Crystal; Space group; Case; Method; Remark; Result
cubic Mo6GeSi; Pm-3; -; PBEsol; -; ρ(300 K) 14 micro-ohm cm
HgAlTeI; P3m1; -; WC; -; theoretical min. direct gap 1.751 eV
trigonal Ge2Sn4Se5Te; P3m1; -0.5% biaxial strain in the (11-20) plane; HSE12; -; theoretical min. direct gap 0.571 eV
tetragonal In3AuZr4; P4/mmm; -; r2SCAN; -; "lattice constant a 3.141 Å; c-axis lattice parameter 17.27 Å; mass per unit volume 8.832 g/cm3; average distance from each atom to its closest neighbor 3.077 Å"
monoclinic Ga2Cu4PtNi5; C2/m; -; r2SCAN; -; "N(E) within ~0.4 eV of EF 0.645 states/eV per atom; highest zone-center phonon frequency of the computed cell 277.9 cm⁻¹; energy relative to the composition-weighted average of Ni3Cu2Ga and Pt3Cu2Ga in their Cmmm forms 21.43 meV/atom"
triclinic GaInCuAuTe3Se; P1; -; r2SCAN; doubtful: the gap is so narrow that the bands may be inverted; effective mass of electrons 0.05 m0
cubic PtGeS; P213; -; r2SCAN; -; volume 17 Å³/atom
triclinic Ag4TeS7; P1; +3.6% biaxial strain in the (001) plane; DD-RSH-CAM; -; theoretical E_gap 2.7 eV